Computed values

Task: estimate the r2SCAN+rVV10 with HSE06 band edges result for a film of NiS(10-11) on MgAl2O4(111) (remark: this method failed a lab check: a barrier's change between two metals on one substrate).
Answer: electron barrier 4.73 eV and hole barrier 2.54 eV

Q: What does r2SCAN with hybrid band edges give for a-Sc2O3/InAs (remark: a learned potential made the glass; this method failed its lab check)?
A: The electron barrier is 3.276 eV and the hole barrier is 2.265 eV.